Computed values

* Ir_i in amorphous ZrO2, q = 0, average of the lowest-energy sites of the cells: r2SCAN meta-GGA (remark: this method missed its lab check; a learned potential made the glass) nearest-neighbor distance of Ir 1.98 Å
* fluorinated m-HfO2(001) with 7.6 bridging F/nm², surface Hf atom (bonded to 2 F and 3 O, and to 2 F of the adsorbate; 0.8 Å below the adsorbate-free surface's top heavy atom) beside reacted F2 (split into 2 × F (on Hf)), adsorbed at an areal density of 0.95/nm²: r²SCAN on r²SCAN+rVV10 geometries (remark: one of several forms of this termination; the surface is metastable, as it has a lower form; other products may be lower) ground-state QTAIM charge of Hf 2.75 e, atoms-in-molecules (AIM) charge on Hf with the core vacancy present and its charge counted 2.96 e
* outward diffusion of Cl at the Si-terminated tetragonal MoSi2(112) surface, 1.2 Cl atoms/nm², from its most stable site up to 2.15 Å deep to that on the surface: BEEF-vdW on rescaled rev-vdW-DF2 geometries (remark: not checked against measurements; a host atom moved far off its site; metastable, as a structure with a displaced host atom lies over 1 eV lower; a lower route may have been missed; the saddle leads to a state with a displaced host atom; not the effective barrier, as the route passes a lower minimum that would trap the atom) energy of the saddle point relative to the starting site, without zero-point energy 0.10 eV
* the reaction TiBr4* → TiBr3* + Br* on Al-terminated Al3Ti(110) precovered with 5.7 C2H5 per nm², 1.4 nm² cell: harmonic transition-state theory on rev-vdW-DF2 (remark: this method missed its lab check on clean surfaces' barriers; the barrier may be too high, as the path starts above the reactants' lowest state; the program warned about an electronic state; the layer rearranges into a higher form than its reference, and a lower one may exist; only an estimate, as no saddle converged; may be too fast, as any rise to the separated fragments isn't counted) log10(kf/s⁻¹) at 200 °C -0.2, log10(kf/s⁻¹) at 300 °C 2.0, log10(kf/s⁻¹) at 400 °C 3.6, common logarithm of the reaction probability per surface collision from the gas phase at 300 °C, layer blocking not included -11.7
* Ir5 cluster adsorbed on the clean (001) surface of monoclinic WO3, most stable isomer not lying flat on the surface: r²SCAN+rVV10 minimum Ir-Ir interatomic distance in the cluster 2.35 Å, shortest bond length to surface O 1.96 Å, Bader charge transfer from the cluster to the support (positive when the cluster loses electrons) 1.57 e, net spin magnetization of the cluster by Hirshfeld partitioning 0.9 μB, E_adh, frozen free-cluster reference (positive = bound) 7.67 eV
* fluorinated anatase TiO2(001), with 4.7 terminal F per nm², recoil ejection of Ti from the surface, kick along the outward normal to the Ti atom, which has 5 Ti-O bonds to the surface and lies 1.67 Å below the highest atom, 1.28 nm² cell at 0 K, one trajectory after a recoil of 15.93 eV, the departing fragment being the kicked atoms with any ligands that hung on them, less any that have broken away: r²SCAN molecular dynamics perpendicular kinetic energy of the ejecting fragment, t = 6.91 fs 13.37 eV, perpendicular kinetic energy of the ejecting fragment, t = 14.71 fs 10.10 eV, perpendicular kinetic energy of the ejecting fragment, t = 22.19 fs 7.30 eV, perpendicular kinetic energy of the ejecting fragment, t = 33.7 fs 3.35 eV, perpendicular kinetic energy of the ejecting fragment, t = 48.89 fs 2.47 eV, perpendicular kinetic energy of the ejecting fragment, t = 65.46 fs 1.69 eV
* a-Si3N4 slab carrying 4.3 F and 4.3 NH per nm² of surface, etch step (*N)3SiF + Cl(g) → (*N)2SiClF + *N• (Cl• breaking the Si-N back bond, from the Si side), initial bond lengths at the reacting Si: Si–F 1.58, Si–N 1.73, 1.77 and 1.80 Å, cleaved bond 1.80 Å, 1.16 nm² supercell: rev-vdW-DF2//r²SCAN+rVV10 (remark: r2SCAN+rVV10 missed its lab check on barriers; a barrierless path may exist; a lower path may exist; for an etchant aimed at that atom, though a free one may go elsewhere; its edge-sharing tetrahedra may be unusually reactive; one patch of a glass that a learned potential made; one site of one small amorphous model; semilocal DFT tends to lower or remove radicals' barriers; the surface is metastable, as it has a lower form; without the halogen atom's spin-orbit coupling) energy of the transition state with respect to the infinitely separated reactants -0.28 eV
* 3C-silicon carbide, Si-site Ag (AgSi), lowest-energy configuration for each charge state: DD-r²SCAN (remark: the spin is unsure; not checked against measurements) acceptor ionization energy (0/-) 1.81 eV, rate of change with pressure of ET − EV for the (0/-1) level 4 meV/GPa, rate of change with pressure of EC − ET for the (0/-1) level -5 meV/GPa
* Co(CH2CHCH2)(CO)3 adsorbed on Co/Si-terminated CoSi(100) precovered with 15.4 H per nm², 1.56 nm² cell: optB88-vdW//rev-vdW-DF2 (remark: the same calculation in rev-vdW-DF2 missed its lab check on clean surfaces; an adsorbed state may be short-lived) chemisorption or physisorption energy (negative if bound) -0.75 eV, change in adsorbate binding energy from the clean surface (positive = weakened, negative = strengthened) 1.19 eV
* beta-gallium oxide, Be-F pair (BeGa–FO), charge +1, spin 1/2, on the Ga site with 4 O at a mean 1.84 Å and the O site with 3 Ga at a mean 1.91 Å, about C1 symmetry, nucleus: Ga with 4 O at 1.81 to 1.93 Å, 1.93 Å from the atom with the most spin: PBEsol on HSE06 geometries CQ(⁶⁹Ga) 25.3 MHz, net unpaired spin inside the atomic Voronoi polyhedron -0.004 electrons
* bixbyite indium oxide, C-H pair (C(O)–H(i)), charge 0, spin 1/2, about C1 symmetry, nucleus: In with 5 O at 2.15 to 2.26 Å, 1 C at 2.16 Å and 1 H at 2.41 Å, 2.16 Å from the atom with the most spin: DD-PBE0 on HSE06 geometries (remark: this charge is never the stable one; the isotropic part lacks core polarization) isotropic hyperfine coupling constant a_iso for ¹¹⁵In -86.2 MHz, ¹¹⁵In dipolar hyperfine coupling T (A∥ = A_iso + 2T) 12.5 MHz
* aluminum nitride, Al-site Mn (MnAl), charge state 0, S = 2, approximately C_3v symmetry: PBEsol on HSE06 geometries total spin population on the Al atoms 0.16 electrons, total spin population on the Mn atoms 3.49 electrons, total spin population on the N atoms 0.35 electrons